La2Ag3InGa4 (space group P-4m2), (001) surface, ending in half a plane of La over Ag; DFT-r2SCAN; work function: 2.50 eV
GaP0.255As0.745 (space group F-43m), random alloy; DFT-r2SCAN; mixing energy: 4.6 meV/atom; interaction parameter: 0.049 eV per shared site; density: 5.02 g/cm³; volume above Vegard's law: -0.1 %
Sr3Ga2As4 (space group C2/c, no. 15), (110)-oriented surface, terminated by a half layer of Sr over As, from the bulk band edges; DFT-HSE06; ionization potential: 3.16 eV
calciborite (CaB2O4) (space group Pccn), (100) surface, ending in CaO (out of CaO3) over B, 2 O (out of CaO3), B2O2 and CaO3, from the bulk band edges; DFT-r2SCAN (remark: The electron affinity lies outside the usual range, so it may be wrong); ionization potential: 3.49 eV